DFT results

polar o-Hf0.5Zr0.5O2 with 3.12% of the cations replaced by Zn and 1.56% of the O sites left vacant as compensation, -2% biaxial strain relative to the polar phase's (111) plane, lowest-energy orientation for this phase, one Zr16Hf15ZnO63 SQS cell; r2SCAN+rVV10 (remark: not checked against measurements); smallest of the three pseudocubic lattice parameters 5.010 Å; intermediate pseudocubic lattice constant 5.043 Å; pseudocubic long-axis length 5.201 Å
antipolar orthorhombic (Pbca) ZrO2 with Ga on 12.5% of the cation sites and compensating vacancies on 3.12% of the O sites, clamped to the polar phase's (111) plane at +2% biaxial strain, in its own lowest orientation, one quasi-random Zr28Ga4O62 cell; r2SCAN (remark: not checked against measurements); smallest of the three pseudocubic lattice parameters 5.076 Å; intermediate pseudocubic lattice constant 5.134 Å; pseudocubic long-axis length 5.275 Å